Computed values

| compound | space group | theory | V/N [Å³ per atom] |
|---|---|---|---|
| Ti6NbMoGe4 | C2/m | PET-OMat-S (machine-learned potential) | 16.0 |
| NiSc₂Mg₂ | I4/mmm, no. 139 | HSE06 | 20.1 |
| RhCuZr₄ | P4/mmm, no. 123 | vdW-DF3-opt2 | 19.1 |
| RhV₂C | P6₃/mmc, no. 194 | PBEsol | 11.2 |